DFT results

Q: What does r2SCAN give for monoclinic YMgAuO3 (C2/m)?
A: The heat of formation is -2.38 eV per atom.

Task: estimate the r2SCAN result for Cu2IrO5 (C2/c).
Answer: heat of formation -0.71 eV per atom

Task: estimate the r2SCAN result for Mg3NiMo4N8 (P63/mmc).
Answer: heat of formation -0.87 eV per atom

Q: What does r2SCAN give for orthorhombic Y7B3 (Pmma)?
A: The heat of formation is -0.26 eV per atom.